DFT results

Q: What does transition-state theory on rev-vdW-DF2//r2SCAN+rVV10 give for bis(ethylcyclopentadienyl)ruthenium adsorbed on a full inhibitor layer of iodoethane (bound by EtI → C2H5* + I*; 2.7 per nm²) on clean Cu(111) surface (1.48 nm² supercell, gas pressure 10 Pa) (remark: not checked against measurements; with estimated vibrations)?
A: The log10 θ_mol,eq (fractional, non-reactive) at 250 °C is -9.0.

Task: estimate the transition-state theory on HSE06-D3(BJ)//r2SCAN+rVV10 result for RuO4 adsorbed on a full inhibitor layer of butylphosphonic acid (bound by BuPO3H2 + OH* → PC4H10O3* + H2O; 3.4 per nm²), less one molecule per cell, on a-SiO2 (4.1 OH/nm²) (1.45 nm² supercell, gas pressure 10 Pa) (remark: not checked against measurements; one patch of a glass that a learned potential made; the slab has a lower form; with estimated vibrations).
Answer: log10 θ_mol,eq (fractional, non-reactive) at 250 °C -5.6

Q: What does transition-state theory on HSE06-D3(BJ)//r2SCAN+rVV10 give for HfCl4 adsorbed on a full inhibitor layer of aniline (bound by aniline + OH* → C6H6N* + H2O; 3.9 per nm²), less one molecule per cell, on a-Ta2O5 (4.7 OH/nm²) (1.27 nm² supercell, gas pressure 10 Pa) (remark: not checked against measurements; one patch of a glass that a learned potential made; the slab has a lower form; with estimated vibrations)?
A: The log10 θ_mol,eq (fractional, non-reactive) at 250 °C is -1.6.

Task: estimate the transition-state theory on r2SCAN+rVV10 result for bis(tert-butylimido)bis(dimethylamido)molybdenum adsorbed on a full inhibitor layer of acetic acid (bound by AcOH → C2H3O* + O* + ½ H2; 3.9 per nm²) on bare Mo(110) (1.54 nm² cell, gas at 10 Pa) (remark: not checked against measurements; with estimated vibrations).
Answer: log10 θ_mol,eq (fractional, non-reactive) at 250 °C -6.9